formula; symmetry; case; theory; remark; result; experiment
Au7Zn; Fm-3m; -; PBEsol; -; "lowest zone-center optical phonon frequency (negative if imaginary) 29.82 cm-1; dimensionless electron–phonon coupling λel-ph 0.309; electron MFP at 300 K 13.89 nm"; -
Al2TeSe4; I4/m; -2% strain applied along the [110] axis; r²SCAN; -; atomic volume 26.5 Å³/atom; -
PbLaKSeTe2; Cmcm; -; PBEsol; -; bulk modulus 15 GPa; -
ErNbAl4; F-43m; -; MACE-MPA-0 (machine-learned potential); -; bulk modulus 126 GPa; -
CsKPdBr4; I-4m2; -; rSCAN; doubtful: it includes the strain energy of another functional's geometry; E_form -1.43 eV/atom; -
B1 cadmium sulfide; -; +1.5% strain applied along the [001] axis; HSE06; -; "computed lowest direct bandgap 2.661 eV; strain energy Es 1.340 meV per atom; uniaxial stress (tension positive) 1.380 GPa"; unstrained CdS (hexagonal, P63mc): band gap = 2.42 eV
WRu2Ir; Ama2; -; r²SCAN; -; "lattice parameter a 4.354 angstrom; unit cell dimension b 9.502 angstrom; lattice constant c 5.473 angstrom; theoretical density 16.96 g cm⁻³; average nearest-neighbour interatomic distance 2.686 angstrom"; -
Ba2LaBiO6; C2/m; -; PBEsol+D3; -; E_form -2.63 eV/atom; -